Relaxed structures from a DFT study of an O vacancy near the interface of ZrO2/SiO2 on Si(001)

They can include metastable forms and reference structures, such as a clean host or a free molecule. Learned potentials proposed many of the starting structures, and made any amorphous part.

A periodic cell (H8O259Si244Zr66, charge +2), relaxed in HSE06:
577
Lattice="10.8885 10.8885 0 -10.8885 10.8885 0 1.0815 -0.3679 38.1182" pbc="T T T"
O 2.862 13.618 0.144
O -2.563 8.108 0.187
O -8.016 13.627 0.193
O -2.564 18.996 0.216
Si -1.434 9.274 0.273
Si 4.039 14.739 0.301
Si -6.846 14.757 0.347
Si -1.425 20.152 0.303
Si 1.997 7.067 0.399
Si 4.107 9.387 0.45
Si 1.606 12.621 0.432
Si 2.007 17.936 0.408
Si 1.603 1.765 0.499
Si -3.697 6.989 0.504
Si -6.797 9.39 0.451
Si -3.69 17.869 0.533
Si -3.388 12.678 0.581
Si 7.516 12.693 0.602
Si -1.715 14.457 0.634
Si -1.706 3.584 0.66
Si 0.237 8.163 1.566
Si 2.831 10.945 1.639
Si 0.246 19.032 1.579
Si -8.063 10.945 1.656
Si -2.415 10.905 1.73
Si 8.482 10.909 1.742
Si -5.209 13.665 1.69
Si 5.674 13.669 1.679
Si 3.033 16.343 1.74
Si -2.591 5.401 1.817
Si 3.017 5.478 1.751
Si -5.257 8.202 1.768
Si 5.634 8.201 1.78
Si -2.578 16.271 1.82
Si 0.1 2.787 1.92
Si 0.104 13.649 1.866
Si -1.108 6.805 3.015
Si -9.361 9.534 3.029
Si 1.527 9.542 3.018
Si -6.615 12.269 3.009
Si 4.272 12.268 2.999
Si -1.103 17.677 3.021
Si 1.563 4.179 3.117
Si -6.544 6.801 3.147
Si -3.857 9.576 3.071
Si 7.036 9.576 3.077
Si 1.56 15.043 3.086
Si -1.108 1.294 3.226
Si -3.967 4.114 3.177
Si 4.341 6.809 3.156
Si -1.104 12.18 3.203
Si -3.957 14.994 3.184
Si -7.975 8.189 4.409
Si -2.485 8.171 4.394
Si 2.91 8.2 4.409
Si -5.257 10.919 4.412
Si 5.63 10.921 4.408
Si -7.956 13.633 4.408
Si 2.928 13.628 4.398
Si -2.482 19.052 4.394
Si -2.545 2.714 4.46
Si 0.206 5.507 4.472
Si -10.633 10.836 4.524
Si 0.255 10.841 4.514
Si -2.533 13.595 4.457
Si 0.216 16.374 4.462
Si -5.247 5.468 4.56
Si -5.244 16.355 4.557
Si -1.158 4.096 5.794
Si 4.258 4.083 5.831
Si -3.831 6.836 5.825
Si 1.568 6.857 5.807
Si -6.601 9.542 5.784
Si -1.149 9.502 5.817
Si 4.286 9.548 5.783
Si -9.28 12.261 5.811
Si -3.901 12.255 5.803
Si 1.606 12.261 5.807
Si 6.98 12.257 5.803
Si -1.152 14.978 5.795
Si 4.25 14.969 5.823
Si -3.83 17.722 5.825
Si 1.57 17.731 5.801
Si -1.152 20.382 5.821
Si -2.52 10.89 7.137
Si 8.362 10.886 7.133
Si 0.214 2.731 7.151
Si -2.496 5.451 7.187
Si 2.913 5.479 7.155
Si -5.225 8.191 7.16
Si 0.209 8.168 7.191
Si 5.662 8.192 7.157
Si -7.934 10.905 7.183
Si 2.952 10.908 7.182
Si -5.244 13.619 7.166
Si 0.217 13.616 7.155
Si 5.634 13.618 7.162
Si -2.492 16.336 7.185
Si 2.91 16.359 7.157
Si 0.209 19.043 7.188
Si -1.171 1.36 8.491
Si -3.89 4.081 8.516
Si 1.565 4.118 8.505
Si -6.592 6.807 8.511
Si 4.298 6.813 8.514
Si -9.314 9.524 8.519
Si -3.854 9.547 8.52
Si 1.575 9.535 8.526
Si 7.027 9.546 8.521
Si -6.567 12.264 8.546
Si -1.168 12.253 8.501
Si 4.314 12.266 8.547
Si -3.882 14.972 8.524
Si 1.563 15.001 8.514
Si -1.14 6.809 8.556
Si -1.141 17.692 8.56
Si 11.058 10.865 9.843
Si 2.959 2.788 9.851
Si -5.24 5.443 9.882
Si 0.217 5.444 9.901
Si 5.655 5.449 9.885
Si -7.933 8.176 9.882
Si -2.516 8.178 9.898
Si 2.957 8.184 9.884
Si 8.368 8.177 9.897
Si -5.184 10.908 9.891
Si 0.173 10.873 9.856
Si 5.694 10.908 9.893
Si -2.532 13.6 9.885
Si 8.346 13.592 9.87
Si 2.954 13.67 9.861
Si 0.215 16.328 9.911
Si 1.568 1.377 11.077
Si 1.564 12.269 11.104
Si -1.199 4.082 11.2
Si -3.893 6.812 11.232
Si 1.591 6.821 11.239
Si 6.994 6.819 11.247
Si -6.518 9.522 11.215
Si 4.361 9.532 11.231
Si -1.195 14.977 11.232
Si 1.59 17.703 11.245
Si 4.321 4.106 11.289
Si -1.178 9.538 11.288
Si 9.708 9.536 11.282
Si -3.854 12.246 11.31
Si 7.029 12.241 11.308
Si 4.319 14.988 11.292
Si 0.174 2.65 12.431
Si -7.904 10.977 12.398
Si 2.969 10.972 12.431
Si 0.181 13.544 12.47
Si -2.541 5.458 12.581
Si 2.972 5.516 12.627
Si 0.223 8.17 12.6
Si -2.54 16.365 12.608
Si 2.97 16.394 12.632
Si 0.221 19.06 12.598
Si -5.194 8.164 12.656
Si 5.691 8.178 12.669
Si -2.552 10.848 12.722
Si 8.333 10.843 12.72
Si -5.205 13.621 12.677
Si 5.679 13.612 12.678
Si 1.527 4.036 13.703
Si -9.199 9.604 13.729
Si 1.67 9.598 13.771
Si 1.539 14.931 13.751
Si -1.157 6.808 13.945
Si -6.603 12.198 13.938
Si 9.796 12.209 13.932
Si -1.099 12.208 13.958
Si 4.281 12.203 13.956
Si -3.869 15.015 14.044
Si 7.032 15.001 14.03
Si -1.15 17.718 13.978
Si -6.612 6.89 14.073
Si 4.26 6.916 14.082
Si -3.877 9.471 14.171
Si 7.016 9.478 14.192
Si 0.581 0.183 15.143
Si 2.62 2.516 15.059
Si 0.049 5.168 15.072
Si 2.624 13.398 15.107
Si 0.047 16.07 15.103
Si -2.151 2.96 15.201
Si -7.593 8.754 15.192
Si 3.289 8.776 15.242
Si -5.789 10.392 15.238
Si 0.564 11.066 15.191
Si -2.16 13.862 15.209
Si -5.006 5.732 15.348
Si 5.87 5.766 15.346
Si 5.103 10.403 15.255
Si -2.645 7.833 15.485
Si 8.252 7.851 15.535
O 1.572 1.391 15.624
O 1.565 12.274 15.635
O -1.037 4.073 15.694
O -1.051 14.977 15.704
O -3.824 6.757 15.809
O 7.073 6.765 15.81
H 0.84 5.79 16.157
H 0.812 16.686 16.21
O 3.048 3.373 16.378
O -2.721 13.103 16.547
O 8.17 13.087 16.538
O 3.042 14.181 16.472
O 0.313 21.099 16.522
O 0.33 10.251 16.602
H -5.524 10.813 16.645
O 2.491 19.487 16.648
O 2.516 8.665 16.721
H 5.373 10.83 16.659
O 5.161 5.391 16.768
O 5.208 16.18 16.767
O -1.965 8.088 16.974
O -2.003 18.975 17.056
Si 1.295 20.215 17.474
Si 1.304 9.363 17.561
Si 2.598 3.404 17.923
O -0.826 5.918 18.015
Si -3.008 13.607 18.048
Si 2.579 14.26 18.013
O -4.403 14.423 18.004
O 1.082 3.994 18.098
Si 7.901 13.556 18.054
O 6.46 14.292 18.069
O 1.073 14.894 18.146
O -0.861 16.823 18.113
Si 5.325 4.64 18.171
Si -1.077 7.505 18.203
O 0.357 8.245 18.247
Si 5.337 15.449 18.186
O 0.366 19.131 18.227
Si -1.079 18.417 18.276
O -1.656 3.49 18.517
O -8.219 12.789 18.485
O -1.655 14.373 18.544
O 3.828 4.198 18.647
Si -0.374 4.496 18.648
O -8.902 10.245 18.611
O 1.971 10.249 18.746
O 2.614 12.794 18.67
O 3.833 15.065 18.685
Si -0.383 15.389 18.707
O 7.675 12.302 19.029
O -3.359 12.377 19.009
O -4.93 5.496 19.364
O 5.919 5.564 19.372
Si -8.808 11.633 19.408
Si 2.037 11.622 19.595
O -1.839 7.715 19.654
O -1.739 18.715 19.77
O 0.59 1.244 19.861
O -4.235 10.1 20.024
O 0.533 12.079 20.017
O 6.751 10.056 20.07
O -0.172 4.706 20.239
Si 7.651 11.394 20.344
Si -3.372 11.454 20.312
O -0.175 15.587 20.297
O -1.808 11.112 20.609
O 9.227 11.061 20.657
O -7.897 11.444 20.73
Si -4.528 5.133 20.884
O 2.911 11.453 20.948
Si -4.532 16.065 20.879
Si -0.356 0.984 21.118
O -3.078 4.501 21.207
Si -1.641 7.944 21.244
Si -0.525 11.873 21.188
O -3.08 15.444 21.184
Zr -4.872 8.766 21.303
Zr 5.984 8.782 21.345
Si -1.663 18.894 21.379
O -5.609 15.008 21.517
O 5.263 15.008 21.547
O -4.547 6.597 21.594
O 6.318 6.633 21.612
O -0.478 8.911 21.632
O 7.126 12.088 21.701
O -3.889 12.158 21.672
Zr -1.156 4.414 21.843
O 3.277 5.76 21.77
O 3.232 16.622 21.794
O -6.706 8.214 21.931
Zr -1.182 15.315 21.891
O -0.762 2.343 21.972
O 4.14 8.237 22.034
O -3.003 8.483 22.038
O -0.87 13.265 22.008
O -0.592 19.878 21.973
O -1.503 6.54 22.119
O 7.819 8.524 22.118
O 2.813 3.161 22.157
O -1.547 17.461 22.184
O 0.528 0.318 22.332
Si 3.882 4.347 22.252
O 1.544 7.638 22.292
O 2.823 14.026 22.292
Si 3.88 15.233 22.316
O 1.628 18.669 22.259
Si 3.022 7.168 22.499
O 0.1 11.122 22.491
Si 3.072 18.073 22.469
O -5.364 10.175 22.641
O 5.41 10.25 22.648
Zr -7.887 11.946 22.617
Zr 3.107 11.903 22.857
O 0.397 4.729 23.222
Zr 0.673 9.192 23.218
O 0.368 15.664 23.247
Zr -3.287 6.589 23.349
Zr 0.816 20.156 23.29
O 2.563 9.932 23.398
Zr -3.33 17.494 23.417
O -8.116 10.08 23.544
Zr -4.314 11.745 23.564
Zr 6.588 11.732 23.575
O -6.204 12.604 23.7
O 4.886 12.8 23.652
O 1.552 12.665 23.841
O 1.679 1.839 23.905
O 3.869 4.515 23.921
Zr -0.386 1.573 24.046
O -2.019 4.828 23.99
O -4.404 5.013 23.989
O 3.864 15.44 23.974
O -4.443 15.873 23.973
Zr -0.507 12.376 24.112
O -2.508 12.913 24.108
O 8.463 12.851 24.097
O -2.055 15.769 24.058
O 3.398 18.067 24.121
O 3.348 7.16 24.163
O -4.952 7.58 24.173
O 5.874 7.585 24.188
Zr 4.445 9.178 24.218
Zr 1.867 3.836 24.272
Zr -6.298 9.196 24.263
Zr 1.821 14.679 24.266
Zr -0.433 5.995 24.757
O -2.14 7.37 24.848
O 0.559 7.819 24.786
O -4.255 10.131 24.843
O 10.745 10.655 24.847
Zr -0.468 16.932 24.788
O 0.602 18.752 24.817
O -0.4 10.555 24.925
O -2.166 18.343 24.866
O 6.227 10.157 24.979
Zr 5.008 5.909 25.117
Zr 7.54 14.476 25.107
Zr 5.033 16.822 25.113
O 3.691 11.227 25.18
Zr -3.375 14.525 25.174
O 0.125 3.013 25.404
O 0.08 13.914 25.391
O 1.396 5.479 25.514
O 1.361 16.345 25.519
O -6.475 10.908 25.64
O -4.36 12.606 25.607
O 6.589 12.582 25.592
Zr -6.396 13.124 25.816
Zr 4.538 13.087 25.801
O 2.693 3.062 26.04
O 2.696 13.867 26.007
Zr 2.125 7.315 26.147
O -7.187 8.618 26.112
O 3.669 8.776 26.122
O -5.34 14.887 26.111
O 5.642 14.927 26.103
Zr 2.14 18.151 26.142
O 6.721 6.278 26.453
O -4.277 6.431 26.592
O 8.689 9.799 26.601
O 3.734 16.847 26.643
O -1.032 5.952 26.671
O 3.75 6.033 26.66
O -1.094 16.883 26.682
Zr -2.477 7.445 26.849
Zr 6.877 10.656 26.823
Zr -4.321 10.798 26.766
Zr 8.348 7.611 26.863
O -2.57 9.606 26.932
Zr 10.648 10.374 26.915
O -2.86 3.781 27.009
O 1.246 9.12 27.014
Zr -0.551 10.306 26.976
Zr 2.976 10.485 27
O 1.366 11.617 27.01
O 1.704 0.687 27.062
O -2.936 14.645 27.083
O 1.413 19.978 27.099
Zr -7.601 10.286 27.228
O -1.081 12.257 27.187
O -0.814 1.395 27.265
Zr 1.052 2.619 27.316
Zr 0.892 13.542 27.271
O 4.691 11.811 27.447
O -6.276 12.183 27.642
O 6.565 8.864 27.685
O -5.434 9.578 27.964
Zr 6.51 15.785 28.019
O -0.84 7.924 28.087
Zr -4.345 15.918 28.059
O -0.838 18.852 28.065
O 1.867 6.837 28.184
O 1.783 17.601 28.166
O -0.422 3.868 28.345
O 7.276 12.043 28.264
O -0.521 14.777 28.326
O -3.753 12.058 28.386
O 2.316 3.708 28.535
Zr 8.898 13.4 28.469
O 2.236 14.526 28.464
O -2.765 6.111 28.648
Zr -2.053 13.35 28.561
O 4.913 14.578 28.609
Zr 3.312 16.211 28.585
O 4.911 3.88 28.749
Zr 3.379 5.493 28.683
O -2.79 17.112 28.675
Zr -0.862 16.749 28.834
Zr -0.825 5.835 28.872
O -5.769 6.375 29.028
O 5.209 6.504 28.975
O 2.812 9.688 28.994
O -0.302 10.303 29.049
Zr 0.874 8.527 29.119
O -7.847 9.339 29.129
O 10.689 10.278 29.052
Zr 0.887 19.346 29.113
Zr 5.592 12.738 29.34
Zr -5.311 13.005 29.345
Zr -5.525 8.292 29.487
Zr 5.788 8.416 29.539
O 7.311 14.34 29.531
O 1.051 1.771 29.576
O 0.836 12.745 29.567
O -3.588 14.414 29.589
O 5.402 10.549 29.801
O 3.713 12.411 30.039
O 0.207 6.95 30.241
O -7.043 12.125 30.19
O -3.783 8.398 30.311
O 0.135 17.908 30.276
Zr 2.419 2.934 30.436
O -1.687 12.743 30.443
O 9.286 12.749 30.367
Zr 2.292 13.816 30.413
O 7.389 8.256 30.546
O 2.802 15.987 30.482
O 2.903 5.108 30.553
Zr 3.573 10.381 30.679
Zr 10.803 11.423 30.724
Zr -0.041 11.354 30.774
O -1.323 4.631 30.908
Zr -7.78 10.312 30.9
O -1.284 15.545 30.938
O 0.965 9.381 31.04
O 1.154 20.318 31.026
O 4.446 8.546 31.071
O -6.323 8.955 31.222
O 5.864 13.385 31.405
O -5.052 13.42 31.465
Zr 7.915 14.168 31.543
Zr -2.946 14.18 31.604
O 1.075 3.712 31.8
O 1.932 11.797 31.778
O 1.902 0.941 31.938
Si -3.263 8.52 31.856
O 1.094 14.609 31.929
O -1.769 7.991 32.02
Si -0.293 4.51 32.138
Si 7.712 8.443 32.117
O -3.817 4.959 32.229
O 3.566 14.342 32.197
Si -0.273 15.435 32.182
O 3.527 3.398 32.26
Zr 0.219 7.91 32.284
O -3.47 10.047 32.339
O -3.806 15.863 32.269
Zr 0.284 18.815 32.349
O 2.414 7.249 32.428
O 9.879 10.914 32.43
O 2.523 18.189 32.383
O -1.687 18.82 32.352
O 7.446 9.982 32.507
O -1.037 10.992 32.478
Zr 2.592 16.13 32.622
Zr 2.533 5.23 32.654
O 7.892 12.616 32.744
Si 4.849 13.511 32.681
O 0.332 5.855 32.758
O -4.341 7.639 32.781
O -3.06 12.651 32.823
Si -6.046 13.505 32.76
O 0.394 16.79 32.767
O 6.542 7.613 32.945
O 3.18 9.883 32.865
O 4.237 12.047 33.04
O 4.741 5.994 33.148
O -7.82 9.899 33.053
Si 8.419 11.143 33.105
Si -2.526 11.158 33.086
O 4.766 16.929 33.131
Si -4.47 6.021 33.223
Zr 4.053 8.005 33.166
Si 2.731 11.408 33.166
O -6.654 12.058 33.214
O -1.073 3.624 33.275
Si 6.387 5.974 33.299
Zr -6.794 8.046 33.264
Si -8.172 11.46 33.338
O -1.099 14.559 33.297
O 5.447 14.209 34.024
O 0.197 8.731 34.073
O -5.463 14.253 34.081
O 0.303 19.593 34.142
O 1.914 11.705 34.486
O 1.866 0.863 34.627
O 2.424 5.263 34.597
O -3.708 5.94 34.649
O 2.459 16.158 34.571
O -2.742 10.942 34.692
O 8.279 11.003 34.721
O -3.703 16.745 34.71
Si -0.903 3.496 34.944
O 3.396 7.663 35.002
Si -0.895 14.335 34.954
O 3.416 18.536 35.047
O 0.621 2.985 35.331
O 0.637 13.802 35.287
O -1.669 7.513 35.416
O -2.067 13.347 35.41
O 8.795 13.432 35.429
O -1.63 18.342 35.432
O -1.298 4.964 35.469
Si -0.178 8.177 35.544
O 3.494 13.44 35.5
O -1.287 15.785 35.535
O 3.472 2.611 35.575
Si 2.417 6.506 35.637
Si 1.965 12.857 35.642
Si -5.783 13.729 35.615
Si 5.121 13.692 35.561
Si -0.148 19.02 35.589
Si 1.938 2.052 35.736
Si -2.438 6.114 35.666
Si -3.097 12.129 35.744
O -4.699 12.5 35.724
O 6.216 12.474 35.687
Si -2.422 16.95 35.7
Si 2.437 17.353 35.659
Si 7.829 12.166 35.756
O 0.908 7.03 35.866
O 0.931 17.866 35.916
O -0.101 9.243 36.787
O 5.444 14.687 36.808
O -0.082 20.099 36.815
O -5.443 14.717 36.859
O 2.826 5.939 37.094
O 1.89 12.147 37.089
O 2.867 16.783 37.105
O 1.848 1.342 37.178
O -3.069 6.041 37.152
O -2.738 11.675 37.237
O 8.176 11.711 37.248
O -3.053 16.915 37.186
H -0.157 3.638 37.443
H -5.076 9.594 37.353
H 5.839 9.59 37.356
H -0.159 14.51 37.419
O -6.794 7.886 38.083
O 4.108 7.888 38.081
